{"compound": "amorphous SiO2 film surface with an areal OH density of 4.1/nm²", "system": "tricarbonyl(cycloheptatriene)molybdenum adsorbed on a full inhibitor layer of butylphosphonic acid (bound by BuPO3H2 + OH* → PC4H10O3* + H2O; 3.4 per nm²), 1.45 nm² slab cell, gas phase at 10 Pa", "method": "transition-state theory on rev-vdW-DF2//r2SCAN+rVV10", "remark": "not checked against measurements; one patch of a glass that a learned potential made; the slab has a lower form; with estimated vibrations", "log10(θ) at adsorption-desorption equilibrium for the intact molecule, 250 °C, reactions ignored": -9.4}
{"compound": "clean Ru(0001) surface", "system": "reaction Ru(EtCp)2 → C14H17Ru* + H* (by C-H scission; Ru(EtCp)2 = bis(ethylcyclopentadienyl)ruthenium) at a full inhibitor layer of 1,3-dimethylimidazol-2-ylidene (bound by IMe → C5H7N2* + ½ H2; 3.8 per nm²), surface cell area 1.57 nm²", "method": "r2SCAN+rVV10", "QTAIM charge of the reacting Ru atom at the transition state [e]": 0.09, "QTAIM charge of the reacting C atom at the transition state [e]": -0.15, "QTAIM charge of the reacting H atom at the transition state [e]": -0.06}
{"compound": "Ru_Al at the Σ5 (310)[001] STGB of CsCl-type RuAl", "system": "one antisite atom per 0.84 nm², most stable site", "method": "DFT-r2SCAN", "nearest-neighbor Ru-Al distance from the antisite atom [angstrom]": 2.39, "d_min(Ru-Ru) from the antisite atom [angstrom]": 2.63, "q_Bader(Ru antisite) [e]": -0.89, "Ru-antisite magnetic moment (Hirshfeld) [μ_B]": 0.00, "Voronoi polyhedron volume, Ru antisite [Å^3]": 15.3}
{"compound": "amorphous HfO2 film surface with an areal OH density of 6.7/nm²", "system": "reaction O-H* + Hf(NMe2)4 → O-Hf(NMe2)3* + HNMe2 (Hf(NMe2)4 = tetrakis(dimethylamido)hafnium) at a full inhibitor layer of ethanol (bound by EtOH + OH* → C2H5O* + H2O; 5.9 per nm²), less one molecule per cell,, surface cell area 1.19 nm²", "method": "r2SCAN+rVV10", "remark": "not checked against measurements; one patch of a glass that a learned potential made; the separated products may be too high", "E(separated products) − E(separated reactants) [eV]": -0.07}
{"compound": "C2H5 adsorbed on Si-terminated TaSi2(10-12)", "method": "r2SCAN+rVV10//rev-vdW-DF2", "remark": "the same calculation in rev-vdW-DF2 missed its lab check", "formation energy relative to CH4(g) and H2(g) [eV]": 0.62}
{"compound": "zinc-blende indium phosphide", "space_group": "F-43m, #216", "system": "B_P, -2 charge state, 1 × 10²⁰ defects per cm³, excluding phonon scattering by free carriers", "method": "r2SCAN + T-matrix and Boltzmann transport", "remark": "this method missed its lab check on dopants that give free carriers; the defect's scattering is probably a little low", "κph at 300 K for a 20 nm phonon-boundary scattering length [W m-1 K-1]": 4.05, "κph at 300 K for a 100 nm phonon-boundary scattering length [W m-1 K-1]": 9.76, "κph at 300 K for a 1000 nm phonon-boundary scattering length [W m-1 K-1]": 22.5}
{"compound": "bixbyite indium(III) oxide", "system": "Fe_i migration, path: the lowest for long-range travel, charge +3", "method": "DFT-r2SCAN", "remark": "a rival form or path lies close; the supercell may bias an open shell's anisotropy; not checked against measurements", "migration barrier at a hydrostatic volumetric strain of -1.5% [eV]": 1.141, "migration barrier at a hydrostatic volumetric strain of +1.5% [eV]": 0.946, "migration energy at -1% strain under uniaxial stress along [110], most favorable orientation [eV]": 1.017, "migration energy at +1% strain under uniaxial stress along [110], most favorable orientation [eV]": 0.984}
{"compound": "the gas-phase dissociative ionization e⁻ + SiClBrI2 → SiClI2 + Br⁺ + 2 e⁻", "method": "ωB97M-V//ωB97X-D3(BJ)", "remark": "not checked against measurements", "thermochemical threshold Eth(0 K) [eV]": 15.38}
{"compound": "amorphous ternary oxide containing indium and gallium in a mole ratio of 1 to 1", "system": "O atom (bonded to 3 In and 1 Ga; 2.74 Å from the defect) at an O vacancy holding one H (charge +1; as H on metal; the missing O was bonded to 3 In and 1 Ga; nearest metals Ga at 1.9 Å, In at 2.2 Å, In at 2.5 Å, In at 2.8 Å and In at 3.2 Å)", "method": "HSE06 on r2SCAN geometries", "remark": "such values missed their lab check; a learned potential made the glass", "¹⁷O C_Q [MHz]": -1.42}
{"compound": "ordered Hf0.5Zr0.5O2", "space_group": "Pc, #7", "system": "nearest-neighbor Si_Hf–O_i pair, atomically ordered alloy, global-minimum geometry for each charge state q", "method": "DD-r2SCAN", "remark": "not checked against measurements", "transition level (2+/0) above Ev [eV]": 1.54, "pressure coefficient of the energy separation from the VBM up to the (+2/0) level [meV/GPa]": -14, "pressure coefficient of EC − ε(+2/0) [meV/GPa]": 28}
{"compound": "H2O on freestanding 1L-WS2", "system": "intact molecule, surface coverage 0.72 nm^-2", "method": "ωB97M-V//r2SCAN+rVV10", "remark": "not checked against measurements", "adsorption energy (negative if bound) [eV]": -0.14}
{"compound": "WAl5", "space_group": "P6_322, #182", "system": "W_Al, Al 2b site", "method": "PBEsol + dilute-defect thermodynamics", "remark": "not checked against measurements", "effective energy of formation of the defect at low temperature, stoichiometric crystal [eV]": 1.47}
{"compound": "gas-phase dissociative ionization e⁻ + In(NHMe) → In + NHMe⁺ (rearranged) + 2 e⁻", "method": "B2GP-PLYP-D3(BJ)//ωB97X-D3(BJ)", "remark": "not checked against measurements", "thermochemical threshold Eth(0 K) [eV]": 8.70}
{"compound": "CoTa2", "space_group": "I4/mcm, #140", "system": "at the r2SCAN equilibrium geometry", "method": "DFT-HSE06", "resistivity–mean free path product for transport along a, constant-λ approximation [×10⁻¹⁶ Ω m²]": 12.6, "ρλ along the c axis at constant λ [×10⁻¹⁶ Ω m²]": 13.3, "ρ×λ figure of merit (constant mean free path, from the isotropic average of the conductivity tensor) [×10⁻¹⁶ Ω m²]": 12.8}
{"compound": "H-precovered Si(001)-(2×1), reaction site excepted, with one Ge atom as the nearest non-bonded top-layer neighbour of like type", "system": "reaction Cl* + H* → HCl(g) (recombinative desorption) at neighbouring atoms of two dimers in one row (Si-Cl and Si-H), 2.36 nm² supercell", "method": "HSE06-D3(BJ)//r2SCAN+rVV10 with a ωB97M-V cluster correction", "remark": "not checked against measurements", "ΔE(ads. products), pre-desorption reaction energy [eV]": 3.19}
{"compound": "(Zn, Ti)-codoped w-AlN with Zn on 16.7% and Ti on 16.7% of cation sites", "system": "(0001) film, biaxial strain ε = +3%, one quasi-random cation arrangement in an Al32Zn8Ti8N48 cell", "method": "DFT-r2SCAN", "remark": "the same calculation in r2SCAN+rVV10 missed its lab check", "electromechanical coupling coefficient k_t² [%]": 18.9}
{"compound": "Si-terminated tetragonal WSi2(112) with one W atom 3.1 Å below the surface replaced by P", "method": "r2SCAN+rVV10 on rescaled rev-vdW-DF2 geometries", "remark": "the same calculation in rev-vdW-DF2 missed its lab check on pure metals; metastable, as a structure with a displaced host atom lies lower", "substitution energy of P for W (P referenced to gas-phase PH3 minus 3/2 H2, W to solid W) [eV]": 3.60, "seg. energy (ref. like site at depth 5.1 Å, negative favors this site) [eV]": -0.81}
{"compound": "Al(CH3)2Cl* + TiCl4* ⟶ Al(CH3)2Cl2* + TiCl3* step at the Al-terminated γ-TiAl (110) slab", "method": "RPBE//rev-vdW-DF2", "remark": "may include the slab's own magnetism; only an estimate, as no saddle converged", "Ea relative to separately adsorbed reactants [eV]": 0.65}
{"compound": "clean W(110) surface", "system": "Cl atom (bonded to H, and to W of the surface) of intact adsorbed HCl, adsorption density 0.88 nm⁻²", "method": "r2SCAN ΔSCF on r2SCAN+rVV10 geometries", "remark": "not checked against measurements; at best metastable, as a reacted form is lower", "Cl 2p3/2 binding energy plus the adsorbate-free surface's work function minus the 2p3/2 binding energy of Cl bonded to H in gaseous HCl [eV]": -1.73, "initial-state term of ΔEB(Cl 2p3/2) relative to Cl attached to H in HCl gas, after adding the work function Φ of the adsorbate-free surface [eV]": 2.06, "final-state term of ΔBE(Cl 2p3/2) vs. Cl bonded to H in gas-phase HCl, after adding the work function Φ of the adsorbate-free surface [eV]": -3.79}
{"compound": "Si dangling bond (backed by three O) with added OH near the interface of SiO2 on Si(001)", "system": "distance from interface 1 into the amorphous SiO2: 3.1 Å", "method": "DFT-r2SCAN", "remark": "one site in one model; this method missed its lab check", "length of the O-H bond, charge 0 [angstrom]": 0.963, "ν̃_harm(O-H), charge state 0 [cm-1]": 3786, "anharmonic O–H stretching frequency, charge state 0 [cm-1]": 3610, "harmonic O–D stretching frequency, charge state 0 [cm-1]": 2756, "anharmonic O–D stretching-mode wavenumber (q = 0) [cm-1]": 2663}
{"compound": "HexSH adsorbed on bare Mo(110)", "system": "intact molecule, surface coverage 0.89 nm^-2", "method": "rev-vdW-DF2", "remark": "the same calculation in r2SCAN+rVV10 missed its lab check; at best metastable, as a reacted form is lower in r2SCAN+rVV10", "adsorption energy (negative if bound) [eV]": -2.01}
{"compound": "an isolated pair of neutral Br and Ir atoms", "system": "lowest electronic state found, head-on collision, by centre-of-mass energy", "method": "scalar-relativistic r2SCAN", "remark": "not checked against measurements", "minimum internuclear distance at a collision energy of 300 eV [angstrom]": 0.930, "minimum internuclear distance at a collision energy of 1000 eV [angstrom]": 0.689, "minimum internuclear distance at a collision energy of 3000 eV [angstrom]": 0.508}
{"compound": "gaseous Rh(PF3)2", "method": "ωB97M-V//ωB97X-D3(BJ)", "ground-state spin multiplicity (2S+1)": 2}
{"compound": "clean CoSi2(111) surface with Si-Co-Si trilayer termination", "system": "reaction BuSH → SBu* + H* (by S-H scission; BuSH = butanethiol), 1.10 nm² slab cell, gas phase at 10 Pa", "method": "transition-state theory on optB88-vdW//r2SCAN+rVV10", "remark": "r2SCAN+rVV10 missed its lab check on sticking probabilities", "Arrhenius activation energy at 250 °C, relative to the adsorbed state [eV]": 0.37, "log10 of the rate constant from the adsorbed state in s⁻¹ at 250 °C": 9.8, "log10(k_−1/s⁻¹) for the reverse step at 250 °C": 1.1, "log10 γ (γ = reaction probability per collision) at 250 °C": 0.0}
{"compound": "amorphous SiN:H network in which H makes up 20% of the atoms (Si44N62H26 cell)", "system": "reaction Si-H + H2 → Si-H + H2 of one molecule with one Si-H bond, one site selected as typical, initial bond length 1.47 Å, attacked Si linked to 1 H and 3 N, leaving-group H to 1 Si", "method": "transition-state theory on r2SCAN+rVV10", "remark": "not checked against measurements; the glass is a bond-switching model; other bonds change too; may be several orders of magnitude too high; no tunnelling or back reaction", "log₁₀ of the elementary-step rate constant in s⁻¹ once the molecule has reached the bond, at 25 °C": -33.4, "decadic logarithm of the rate in s⁻¹, normalised per bond, with the dissolved molecules in equilibrium with 1 bar of gas at 25 °C": -38.9}
{"compound": "electron-impact ion-pair formation from gas-phase CH3CF3 producing CF3⁻ and CH3⁺", "system": "parent molecule: 1,1,1-trifluoroethane", "method": "r2SCAN-D4//ωB97X-D3(BJ)", "remark": "not checked against measurements", "thermochemical threshold Eth(0 K) [eV]": 12.66}
{"compound": "amorphous InGaZnO4 of low density (4.75 g/cm³)", "system": "O atom (bonded to 2 Ga and 1 Zn; 2.93 Å from the defect) at an O vacancy holding one H (charge +1; as H on metal; the missing O was bonded to 2 In and 1 Ga; nearest metals Ga at 1.8 Å, In at 2.3 Å, In at 2.7 Å, Zn at 3.2 Å and In at 3.5 Å)", "method": "HSE06 on r2SCAN geometries", "remark": "such values missed their lab check; a learned potential made the glass; the sign means little, as η is near 1", "¹⁷O C_Q [MHz]": 5.70}
{"compound": "beta-silicon nitride", "system": "nearest-neighbor C_N–V_N pair, charge +1, spin 1/2, on the N site with 3 Si at a mean 1.74 Å and the N site with 3 Si at a mean 1.74 Å, about C1 symmetry, nucleus: Si with 3 N at 1.73 to 1.75 Å and 1 C at 1.85 Å, 1.85 Å from the atom with the most spin", "method": "PBEsol on HSE06 geometries", "remark": "this charge is never the stable one; the isotropic part lacks core polarization", "²⁹Si isotropic hyperfine coupling constant [MHz]": 28.4, "silicon-29 dipolar hyperfine coupling constant (A∥ − A_iso)/2 [MHz]": -0.89}
{"compound": "amorphous In-Ga-Zn-O (In:Ga:Zn = 10:1:1)", "system": "O atom (bonded to 4 In; 3.96 Å from the defect) at an O vacancy (charge 0; the missing O was bonded to 4 In; nearest metals In at 1.7 Å, In at 2.3 Å, In at 2.6 Å, In at 2.7 Å and Ga at 3.4 Å)", "method": "LAK on r2SCAN geometries", "remark": "such values missed their lab check; a learned potential made the glass; it may ionize in a larger cell; the sign means little, as η is near 1", "¹⁷O C_Q [MHz]": 2.28}
{"compound": "near-interfacial V_O in an amorphous HfO2/Al2O3 bilayer, both layers amorphous", "system": "0.9 Å into the amorphous Al2O3 from interface 1, total charge +2, reaction: H in the O vacancy + H on a nearby anion → the vacancy + H2", "method": "r2SCAN + transition-state theory with a kT/h prefactor", "remark": "one path at one site in one model; not checked against measurements", "log10(k_reverse [s⁻¹]) at 125 °C, incl. ZPE": -14.5, "log10(k_reverse [s⁻¹]) at 400 °C, incl. ZPE": -3.0}
{"compound": "clean AlAs (110)", "system": "reaction Zn(CH3)2(g) → ZnCH3* + CH3* (dissociative adsorption; ZnCH3 goes to the As atom and CH3 to the Al atom) at two bonded surface atoms (bare Al and bare As), 1.36 nm² supercell", "method": "r2SCAN+rVV10", "remark": "not checked against measurements", "binding energy before reaction (negative if bound) [eV]": -1.44, "ΔE_rxn from the separated reactants to the product [eV]": -1.53}
{"compound": "ZrF4 (bulk)", "space_group": "C2/c", "system": "etch reaction ZrF4(s) + 2 HI(g) → ZrF2I2(g) + 2 HF(g)", "method": "rev-vdW-DF2//r2SCAN+rVV10", "remark": "only r2SCAN+rVV10 has a lab check's verdict", "ΔE_overall per atom removed [eV]": 2.61}